Calculations on TiWNiAl5 [P2] with HSE yield a density of states within about 0.2 eV of the Fermi energy of 0.364 states/eV per atom.